First-principles data

CaPtAs$_{2}$O$_{8}$ (C2/m), biaxially strained by -1% in the (001) plane by r2SCAN => mean atomic volume 13 Å³ per atom
SnZr$_{3}$STe$_{7}$ (P3m1) by rVV10 => mean atomic volume 31 Å³ per atom
B2 RhAl (Pm-3m), -1% biaxial strain in the (111) plane by HSE06 => theoretical VBM–CBM gap 0.0 eV
ordered Mg$_{0.6}$Cd$_{0.4}$O (I4/mmm) by r2SCAN => wavenumber of the lowest-lying optical phonon at the Brillouin zone centre (negative if imaginary) 78.54 1/cm, mean κ$_{lat}$ (T = 300 K) 6.184 W/(m·K), κ$_{lat}$ ⊥ c at 300 K 7.095 W/(m·K), lattice thermal conductivity (κ$_{xx}$ + κ$_{yy}$ + κ$_{zz}$)/3 at 300 K with one isotope per element 6.252 W/(m·K)
rubidium yttrium thallium selenide (RbY$_{2}$TlSe$_{4}$) (P$\bar{6}$m2) by HSE06+BSE => binding energy E$_{bind}$ of the lowest momentum-direct exciton 0.372 eV, n$_{BSE}$(589 nm) 2.858
TaGe (I41md) by PBEsol => formation energy per atom -0.1 eV per atom
Ag$_{2}$SiS$_{3}$ (Cmc2$_{1}$) by r2SCAN => mean atomic volume 21 Å³ per atom
barium calcium tungsten oxide (BaCaW$_{2}$O$_{8}$) (I$\bar{4}$) by HSE06 => theoretical VBM–CBM gap 5.4 eV
Ti3NbN4 (Pmm2) by PBEsol => calculated density 6.181 g/cm3, avg. NN distance r$_{NN}$ 2.141 Å, cell parameter a 2.890 Å, cell length b 5.439 Å, unit-cell parameter c 5.000 Å, mean distance d$_{avg}$ of the 6 nearest atoms from the Ti site 2.146 Å
intermetallic Cd$_{3}$Zn$_{2}$Sn (P4/mmm) by SOGGA (remark: without LO-TO splitting) => ω$_{max}$(Γ) 149 1/cm
Ba2MgCu (R3m) by MACE-MPA-0 (machine-learned potential) (remark: without LO-TO splitting) => ω$_{max}$(Γ) 196 1/cm
lanthanum aluminum telluride (La$_{2}$AlTe) (P4/mmm) by PBEsol => wavenumber of the lowest-lying optical phonon at the Brillouin zone centre (negative if imaginary) 57.75 1/cm
Cd$_{3}$Te$_{2}$Se (Cm) by r2SCAN => mean atomic volume 33 Å³ per atom
Ca3AlGaAs4 (C2) by PBEsol => theoretical VBM–CBM gap 0.8 eV
AlTiTa (P4/nmm) by AM05 => D(E) averaged from about 0.2 eV below to about 0.2 eV above E$_{F}$ 0.993 states/eV per atom
antifluorite magnesium silicide by r2SCAN => theoretical VBM–CBM gap 0.4 eV; vs measured: band gap = 0.77 eV (antifluorite, 0 K)